| compound | space group | theory | result |
|---|---|---|---|
| B2CPu | R-3m | SOGGA | magnetic moment 1.13 μB per atom |
| TaMo3Rh2Co2 | Fmm2 | PET-OMat-S (machine-learned potential) | average volume per atom 14.2 Å³ per atom |